DFT results

[r2SCAN+rVV10] Zr5CuPb3 (P63/mcm): mean energy of a set of vacancies = 2.02 eV
[DFT-r2SCAN] Mn6Co5Ge (Cmmm): mean energy of a set of vacancies = 1.55 eV
[r2SCAN+rVV10] intermetallic Pr₄Rh₃Cu (No. 25): mean energy of a set of vacancies = 1.58 eV
[DFT-r2SCAN] tantalum manganese germanide TaMnGe (No. 189): mean energy of a set of vacancies = 1.47 eV
[DFT-r2SCAN] lanthanum copper germanide LaCuGe₂ (No. 63): mean energy of a set of vacancies = 1.12 eV
[DFT-r2SCAN] ordered Sr₀.₅Ca₀.₅Al₂ (No. 216): mean energy of a set of vacancies = 1.21 eV
[DFT-r2SCAN] intermetallic BaSn₃ (No. 194): mean energy of a set of vacancies = 0.55 eV
[DFT-PBEsol] nickel silicide Ni₈Si (No. 139): mean energy of a set of vacancies = 1.43 eV
[DFT-r2SCAN] intermetallic LiBaCa₂ (No. 99): mean energy of a set of vacancies = 0.69 eV
[DFT-r2SCAN] intermetallic LaRhHg₂ (No. 63): mean energy of a set of vacancies = 1.13 eV
[r2SCAN+rVV10] intermetallic LaIn₂Bi (No. 123): mean energy of a set of vacancies = 0.91 eV
[DFT-r2SCAN] Tm4Co2Cd3 (P2/m): mean energy of a set of vacancies = 1.34 eV
[DFT-r2SCAN] intermetallic MnPd₅ (No. 65): mean energy of a set of vacancies = 1.44 eV
[DFT-PBEsol] D019 Fe₃Ga (No. 194): mean energy of a set of vacancies = 1.89 eV
[DFT-r2SCAN] intermetallic ScNiRh (No. 74): mean energy of a set of vacancies = 1.68 eV
[DFT-r2SCAN] intermetallic Co₂Ni₁₃ (No. 2): mean energy of a set of vacancies = 1.54 eV